{"formula": "surface reaction acac(ads) + O(ads) → CH3C(O)CHC(CH2)O(ads) + OH(ads) on Co(0001)", "case": "acac: acetylacetonate", "xc": "rev-vdW-DF2", "remark": "not checked against measurements", "energy change of the surface reaction, each species adsorbed on its own [eV]": 0.19}
{"formula": "the reaction SiClN(CH3)2* → N(CH3)2* + SiCl* on Si-terminated TaSi2(10-12)", "xc": "RPBE//rev-vdW-DF2", "remark": "not checked against measurements", "energy change of the surface reaction, each species adsorbed on its own [eV]": -0.24}
{"formula": "amorphous SiO2 with 4.1 OH per nm²", "case": "reaction O-H* + Ru(PhEt)(Et-chd) → O-Ru(PhEt)(Et-chd·H)* (Ru(PhEt)(Et-chd) = (1-ethyl-1,4-cyclohexadiene)(ethylbenzene)ruthenium), 1.45 nm² cell", "xc": "rev-vdW-DF2//r2SCAN+rVV10", "remark": "not checked against measurements; one patch of a glass that a learned potential made; the slab has a lower form", "energy of the adsorbed products relative to the separated reactants [eV]": -1.29}
{"formula": "MoO2(ads) → MoO(ads) + O(ads) on Si-terminated tetragonal MoSi2(112)", "xc": "RPBE//rev-vdW-DF2", "remark": "this method puts whole depositions too far uphill", "energy change of the surface reaction, each species adsorbed on its own [eV]": 0.41}
{"formula": "surface reaction PF3_ads → PF2_ads + F_ads on single-crystal Rh(211)", "xc": "RPBE//rev-vdW-DF2", "remark": "not checked against measurements", "energy change of the surface reaction, each species adsorbed on its own [eV]": -0.03}
{"formula": "2×1 reconstruction of the clean Ge(001) surface", "case": "reaction C (second layer) + Ge (top layer) → C (top layer) + Ge (second layer) (direct exchange between the top two layers; the two bonded atoms swap places directly, with no adatom or vacancy to help), 2.56 nm² cell", "xc": "r2SCAN+rVV10", "remark": "not checked against measurements", "reaction energy, E(products) − E(reactants) [eV]": -0.19}
{"formula": "hydroxylated m-ZrO2(-111) with 4.5 bridging OH/nm²", "case": "reaction Mo(C6H6)2 → Mo(C6H6)* + C6H6, 1.33 nm² cell", "xc": "rev-vdW-DF2//r2SCAN+rVV10", "remark": "not checked against measurements; a structure isn't fully relaxed", "ΔE, separated reactants → separated products [eV]": 0.03}
{"formula": "a-HfO2 slab with 6.7 surface OH per nm²", "case": "reaction OH* + ethanedithiol → C2H5S2* + H2O (ethanedithiol = 1,2-ethanedithiol), 1.19 nm² cell", "xc": "ωB97M-V//r2SCAN+rVV10", "remark": "not checked against measurements; one patch of a glass that a learned potential made; the product isn't quite the equation's", "energy of the adsorbed products relative to the separated reactants [eV]": -0.56, "ΔE, separated reactants → separated products [eV]": -0.25}
{"formula": "the reaction C2H6* → 2 CH3* on Si-terminated TiSi(210) (axes b < c < a)", "xc": "r2SCAN+rVV10//rev-vdW-DF2", "remark": "not checked against measurements", "energy change of the surface reaction, each species adsorbed on its own [eV]": 0.45}
{"formula": "silicon-rich amorphous SiN:H network in which H makes up 13% of the atoms (Si52N56H16 cell)", "case": "reaction Si-N + H2 → Si-H + H-N of one molecule with one Si-N bond, mean over 3 typical bonds", "xc": "PBE0-D3(BJ) on r2SCAN+rVV10 geometries", "remark": "the same calculation in r2SCAN+rVV10 missed its lab check on reaction energies; the glass is a bond-switching model; at some sites the attacked bond doesn't fully break", "ΔrE relative to the infinitely separated molecule and glass, negative if exoergic [eV]": 0.95}
{"formula": "amorphous Si3N4 with 4.3 NH2 and 4.3 NH per nm²", "case": "reaction Mo(CO)6 → Mo(CO)5* + CO at a full inhibitor layer of HCOOH (bound by HCOOH + NH2* → CHO2* + NH3; 4.3 per nm²), 1.16 nm² cell", "xc": "optB88-vdW//r2SCAN+rVV10", "remark": "not checked against measurements; its edge-sharing tetrahedra may be unusually reactive; one patch of a glass that a learned potential made; the slab has a lower form", "energy of the adsorbed products relative to the separated reactants [eV]": 0.29}
{"formula": "amorphous MoO3 with an OH density of 4.1 nm⁻², as a model of native Mo oxide", "case": "reaction Ru(EtCp)2 → C14H17Ru* + H* (by C-H scission; Ru(EtCp)2 = bis(ethylcyclopentadienyl)ruthenium), 1.46 nm² cell", "xc": "rev-vdW-DF2//r2SCAN+rVV10", "remark": "not checked against measurements; one patch of a glass that a learned potential made", "energy of the adsorbed products relative to the separated reactants [eV]": -0.92}